First-principles data

Crystal  Space group  System  Method  Remark  Result  measured
CaCrF4  I4/mcm  H substituting for F, 1 in 16  DFT (LDA)  -  net spin moment of the cell 16 μB; largest spin moment on one atom 4.048 μB  -
Al2GaP2As  P3m1  (11-20) surface, 5.9 Å film  DFT (r2SCAN)  -  surface energy 1.0 J/m²  -
YSc2N3  P2/m  neutral Y-on-Sc antisite (site 1 of 3), 24-atom cell  hybrid DFT (HSE06)  -  calculated widest gap near the Fermi level 0.936 eV; calculated gap between filled and empty levels 0.936 eV  -
NiAl  -  slab model of the (110) surface, ≈14-Å-thick layer  DFT-PBE  -  density of states within about 0.2 eV of the Fermi level 0.515 states/eV per atom  -
triclinic NaLiCuW2O8  P1  -  SevenNet-0 (machine-learned potential)  -  shear modulus (Hill average) 32.47 GPa; Young's modulus (Hill average) 83.99 GPa; highest zone-centre vibration of the computed cell 815.0 cm⁻¹; energy of mixing from Li2CuW2O8 and Na2CuW2O8 in the P-1 structure 6.452 meV/atom; Poisson's ratio (Hill average) 0.293; longitudinal speed of sound in a polycrystal 4.217 km/s  -
rutile GeO2  P42/mnm  P substituting for O, 1 in 16  optB88-vdW  -  net spin moment of the cell 0.969 μB; largest spin moment on one atom 0.654 μB  -
CoNiSi2  Pmc21  (010) surface, 5.7 Å film  DFT (r2SCAN)  -  work function 4.3 eV  -
(110)-oriented rock-salt NaI surface  -  slab thickness = 11.3 Å  TPSS  -  ionization potential 5.6 eV  NaI (Fm-3m): ionisation energy = 7.26 eV (photoelectric threshold)
alpha-LiAlO$_{2}$  R$\bar{3}$m  -  DFT-PBEsol  -  highest zone-centre vibration of the computed cell 714.4 cm⁻¹  -
CaBe$_{2}$AsP  C2/m  -  DFT-PBE  -  density 3.228 g/cm³; mean distance to the nearest neighbour 2.390 Å; lattice constant a 14.94 Å; lattice constant b 3.809 Å; lattice constant c 6.603 Å; β of the conventional cell 116.1 °  -
TiAu4  I4/m  (110) surface, 4.6 Å film  DFT (LDA)  doubtful: it includes the strain energy of another functional's geometry  surface energy 1.6 J/m²  -
(100)-oriented YSc$_{2}$In$_{3}$N$_{6}$ surface  C2/m  slab thickness = 20.9 Å  DFT (r2SCAN)  -  ionization potential 4.4 eV  -
(001)-oriented scheelite-type AgO$_{4}$I surface  -  slab thickness = 11.7 Å  DFT-PBE  doubtful  density of states within about 0.2 eV of the Fermi level 0.090 states/eV per atom  -
(100)-oriented Sr$_{2}$ZrTiO$_{6}$ surface  I4/m  slab thickness = 11.2 Å  DFT-PBE  doubtful: it includes the strain energy of another functional's geometry  surface energy 1.0 J/m²  -
(110)-oriented B2 CsCl surface  -  slab thickness = 23.0 Å  DFT-PBEsol  -  ionization potential 5.5 eV  CsCl (Pm-3m): ionisation energy = 7.71 eV (photoelectric threshold)
TaWO$_{4}$  Cmmm  nitrogen substituting for oxygen (NO) (next to 1 Ta and 2 W), 25% N substitution  DFT (LDA)  doubtful: the cell's symmetry or starting geometry may have kept it from a lower structure  density of states within about 0.4 eV of the Fermi level 0.499 states/eV per atom  -
(100)-oriented AlNO$_{4}$ surface  I$\bar{4}$  slab thickness = 9.2 Å  r2SCAN+rVV10  -  ionization potential 7.7 eV  -
NbS2  P42/mnm  (101) surface, 8.7 Å film  DFT-PBEsol  -  mean distance to the nearest neighbour 2.353 Å; distance between the film's outermost nuclei 8.448 Å; shortest distance between two atoms 2.288 Å  -
(110)-oriented CoAgAl$_{2}$ surface  P4/mmm  slab thickness = 8.0 Å  DFT-PBEsol  -  mean distance to the nearest neighbour 2.488 Å; distance between the film's outermost nuclei 6.207 Å; shortest distance between two atoms 2.328 Å  -
PtPdSi$_{2}$  Cc  gallium substituting for silicon (GaSi) (site 2 of 4), 12.5% Ga substitution  DFT-PBE  -  density of states within about 0.4 eV of the Fermi level 0.252 states/eV per atom  -
In$_{4}$Ga$_{19}$GeAs$_{24}$  P3m1  -  revPBE+D3(BJ)  doubtful  largest spin moment on one atom 0.066 μB  -
ordered Sn$_{0.5}$Ge$_{0.5}$Se  Pmc2$_{1}$  isolated sheet, 1 ML  r2SCAN+rVV10  doubtful: it includes the strain energy of another functional's geometry  formation energy -0.2 eV per atom  -
(100)-oriented GaAl$_{6}$ surface  C2/m  slab thickness = 9.4 Å  DFT-PBEsol  -  work function 4.1 eV  -
Au$_{3}$Cu  P4/mmm  -  PET-OMAD-S (machine-learned potential)  -  formation energy 0.0 eV per atom  Au3Cu (phase not stated): formation enthalpy = -16.1 kJ/mol, or -0.0417 eV/atom (298 K)